{"formula": "LaNi", "sg": "P21/m", "xc": "HSEsol", "density of states within about 0.4 eV of the Fermi level [states/eV per atom]": 0.647}
{"formula": "InGaAlP3", "sg": "Cm", "xc": "SCAN", "remark": "doubtful: it includes the strain energy of another functional's geometry", "formation energy [eV per atom]": -0.50}
{"formula": "BaPdGe3", "sg": "Fmm2", "xc": "HISS", "theoretical band gap [eV]": 0.00}
{"formula": "NbVW2", "sg": "Fm-3m", "xc": "r2SCAN+SOC", "density of states within about 0.2 eV of the Fermi level [states/eV per atom]": 0.755, "mean Fermi velocity [10⁵ m/s]": 5.847}
{"formula": "LuAu2In2", "sg": "I4/mmm", "xc": "MS2", "theoretical band gap [eV]": 0.00}
{"formula": "ordered Ba0.5Sr0.5WO4", "sg": "I-4m2", "xc": "r2SCAN", "static dielectric constant": 6.9}
{"formula": "GeSi6C", "sg": "P-42m", "xc": "PBEsol", "volume [Å³ per atom]": 17.4}
{"formula": "AuAgSb4", "sg": "P2/m", "xc": "PET-OMAD-S (machine-learned potential)", "shear modulus (Hill average) [GPa]": 24.48, "Young's modulus (Hill average) [GPa]": 65.96, "Poisson's ratio (Hill average)": 0.347, "longitudinal speed of sound in a polycrystal [km/s]": 3.410, "transverse speed of sound in a polycrystal [km/s]": 1.649, "elastic Debye temperature [K]": 190.4}